Simulation summary

wurtzite CoO(0001) with 5.7 bridging OH per nm² (a model of cobalt's native oxide) versus methylated amorphous SiO2 (a model of SiOCH), with 2.8 Si-CH3 and 1.4 OH per nm², initial uptake of bis(ethylcyclopentadienyl)ruthenium after the inhibitor acetic acid (100 Pa; a layer with a one-molecule gap in each cell wherever it stays, which leaves SiOCH with none), precursor supplied at 10 Pa / transition-state theory on optB88-vdW//r2SCAN+rVV10 (no better than guessing on published processes) (remark: r2SCAN+rVV10 missed its lab check on sticking probabilities; first steps on ideal surfaces, not a film's selectivity; one patch of a glass that a learned potential made; the limits are for a further step that takes 1 s or no time; the slab may have a lower form; this approach missed its lab check on selectivity; this method nearly closes the oxide's gap; uptake on SiOCH may be too high; uptake on oxidised Co may be too low) / lower limit of log10 of the uptake rate on oxidised Co over that on SiOCH (150 °C): -6.3 / upper limit of log10 of the uptake rate on oxidised Co over that on SiOCH (150 °C): -2.6